Calculated properties

Sr-Cu-Bi compound SrCuBi (P6$_3$/mmc, no. 194) / r2SCAN+rVV10 / transmittance of daylight through a film 10 nm thick 15 % / plasmonic quality −ε1/ε2 at 633 nm 0.00 / reflectance at 633 nm 55 % / contrast of the reflectance between polarisations at 633 nm 0 points / redness a* less yellowness b* -9.9